crystal; system; functional; remark; thermodynamic charge-state transition energy (+3/+2) measured from the valence band top of amorphous La₂O₃ [eV]
defect complex V_O + 2 H near the heterointerface of an amorphous La₂O₃ film on amorphous SiO₂; d_int = 1.8 Å (in a-La₂O₃, from interface #1); HSE06; "one site in one model; a metastable level; the passivant doesn't stay bonded at the defect; includes a wider rearrangement of the stack; its depth differs with its charge; this method missed its lab check"; 1.68